MACE-MPA-0 (machine-learned potential) predicts that tetragonal Au₃Mn₂Rh₃ (P-4m2) has an average volume per atom of 16 A^3/atom. PET-OMat-S (machine-learned potential) predicts that orthorhombic AgMgNiY₂ (Cmmm) has an average volume per atom of 22 A^3/atom. PBE+U gives monoclinic Co₃F₇K (C2/c) an average volume per atom of 13 A^3/atom. GFN1-xTB (tight binding) gives orthorhombic Pb₄SSeTe₂ (Pmmm) an average volume per atom of 28 A^3/atom.